Calculated properties

formula; case; method; highest force resisting the escape of Ge from the surface [eV/Å]; upward shift of the germanium atom where the force is largest [Å]; exit angle relative to the surface normal as the germanium breaks free [degrees]; lateral kinetic energy of the Ge atom as it clears the surface [eV]; kinetic energy Ek of the slab as the germanium atom comes free of the surface [eV]; maximum substrate atom displacement at the moment of Ge escape [Å]
clean Ge(100) surface with the p(2×2) buckled-dimer reconstruction; recoil ejection of Ge from the surface, kick 25° from the outward normal at a random open azimuth to the Ge atom, which has 3 Ge-Ge bonds to the surface and is outermost, 1.28 nm² cell at 0 K, one trajectory after a recoil of 6.147 eV; r2SCAN molecular dynamics; 3.02; 0.99; 57; 0.42; 0.19; 0.79